Crystal, Symmetry, Theory, Hole effective mass m_h* harmonically averaged over directions [m0]
orthorhombic AlN2Y, "Pmmn, no. 59", PBE, 0.423